{"compound": "MgSc₃S", "space_group": "Cmmm, orthorhombic", "method": "MACE-MPA-0 (machine-learned potential)", "heat of formation [eV per atom]": -0.69}